Calculated properties

| Compound | Case | Method | Remark | log10 k at 100 °C (high-pressure limit, k in cm³ molecule⁻¹ s⁻¹) | log10 k at 200 °C (high-pressure limit, k in cm³ molecule⁻¹ s⁻¹) | log10 k at 300 °C (high-pressure limit, k in cm³ molecule⁻¹ s⁻¹) | log10 k at 400 °C (high-pressure limit, k in cm³ molecule⁻¹ s⁻¹) |
|---|---|---|---|---|---|---|---|
| gas-phase protolysis W((CH3)3CN)2(N(CH3)2)2 + N2H4 → W((CH3)3CN)2(N(CH3)2)(NH2NH) + HN(CH3)2 | - | transition-state theory with Eckart tunneling on ωB97M-V//ωB97X-D3(BJ) | this method missed its lab check on rates | -20.8 | -19.8 | -19.0 | -18.5 |
| gas-phase silylation Ir(Me-amd)(CO)2 + Si2H6 → Ir(SiH3)(CO)2 + SiH3N(C(CH3)(NCH3))(CH3) | Me-amd: N,N'-dimethylacetamidinate | transition-state theory with Eckart tunneling on r²SCAN-D4//ωB97X-D3(BJ) | not checked against measurements | -20.8 | -19.6 | -18.8 | -18.2 |
| vapor-phase oxidative addition (OA) step Ir(CH2CHCH2)(CO)2 + HI → IrH(CH2CHCH2)I(CO)2 | - | transition-state theory with Eckart tunneling on PW6B95-D3(BJ)//ωB97X-D3(BJ) | the same calculation in ωB97M-V missed its lab check on rates; overstated, as the saddle lies below the reactants; may be far slower at low pressure | -11.9 | -12.3 | -12.5 | -12.7 |
| In(CH3)I2 + HI → InI3 + CH4 (gas-phase protonolysis) | - | transition-state theory with Eckart tunneling on ωB97M-V//ωB97X-D3(BJ) | this method missed its lab check on rates | -21.5 | -19.9 | -18.8 | -18.0 |
| Sn(NH2)Cl3 + NH3 → Sn(NH2)2Cl2 + HCl (gas-phase protonolysis) | - | transition-state theory with Eckart tunneling on CCSD(T)//ωB97X-D3(BJ) | the same calculation in ωB97M-V missed its lab check on rates; its basis overbinds saddles with such heavy atoms, so the barrier is probably too low | -20.4 | -19.0 | -18.0 | -17.3 |
| the gas-phase protolysis RuOF4 + (CH3)3CNH2 → RuO((CH3)3CNH)F3 + HF | - | transition-state theory with Eckart tunneling on PBE0-D3(BJ)//ωB97X-D3(BJ) | the same calculation in ωB97M-V missed its lab check on rates; overstated, as the saddle lies below the reactants | -9.5 | -9.9 | -10.6 | -11.2 |
| vapor-phase oxidative addition (OA) step IrCl3 + SiH2Cl2 → Ir(SiH2Cl)Cl4 | - | transition-state theory with Eckart tunneling on ωB97M-V//ωB97X-D3(BJ) | this method missed its lab check on rates; overstated, as the saddle lies below the reactants; may be far slower at low pressure; strong spin-orbit coupling is left out | -15.5 | -15.4 | -15.4 | -15.3 |
| gas-phase abstraction Sc(Me-amd)Cp2 + H → Sc(CH3NC(CH3)NCH2)Cp2 + H2 | Me-amd: N,N'-dimethylacetamidinate | transition-state theory with Eckart tunneling on ωB97M-V//ωB97X-D3(BJ) | not checked against measurements | -12.9 | -12.6 | -12.3 | -12.1 |
| gas-phase ligand-exchange reaction NiCl2 + GeH4 → NiHCl + GeH3Cl | - | transition-state theory with Eckart tunneling on ωB97M-V//ωB97X-D3(BJ) | not checked against measurements | -21.6 | -19.5 | -18.1 | -17.1 |
| Rh(OH)2Cl + H2O → Rh(OH)3 + HCl (gas-phase protonolysis) | - | transition-state theory with Eckart tunneling on r²SCAN-D4//ωB97X-D3(BJ) | the same calculation in ωB97M-V missed its lab check on rates | -19.4 | -18.1 | -17.2 | -16.5 |
| gas-phase protolysis SiH(N(CH3)2)3 + PH3 → CH3N(CH3)Si(N(CH3)2)(PH2)N(CH3)CH3 + H2 | - | transition-state theory with Eckart tunneling on r²SCAN-D4//ωB97X-D3(BJ) | the same calculation in ωB97M-V missed its lab check on rates | -44.7 | -38.3 | -34.0 | -31.0 |
| formation of MoO(OH)Br2F from MoO2Br2 and HF via gas-phase addition | - | transition-state theory with Eckart tunneling on r²SCAN-D4//ωB97X-D3(BJ) | not checked against measurements; may be far slower at low pressure | -19.0 | -17.8 | -17.0 | -16.5 |